[optB88-vdW] monoclinic barium nitride BaN2 (010) (space group C2/c, No. 15), d_slab = 8.7 Å: DOS within ~0.2 eV of E_F = 0.584 states/eV per atom